Computed values

We ran harmonic transition-state theory on r2SCAN+rVV10//rev-vdW-DF2 on HCOOH* → COOH* + H* on Mo(110) precovered with 10.7 CO/nm² (A = 1.12 nm²) (remark: the same calculation in rev-vdW-DF2 missed its lab check on clean surfaces' barriers; the barrier may be too high, as the path starts above the reactants' lowest state; any barrier to entering the layer is left out) and found that its base-10 logarithm of the reaction probability per incident gas molecule at 300 °C, if not blocked by the layer is -2.9.